DFT results

When Mg solute atom at the [001] symmetric tilt Σ5 (310) grain boundary in face-centred cubic Cu (1 solute atom per 0.81 nm²) is calculated with r²SCAN (remark: not checked against measurements), the E(solute at its as-cleaved free-surface site) − E(solute on a substitutional site in bulk Cu) is -0.74 eV.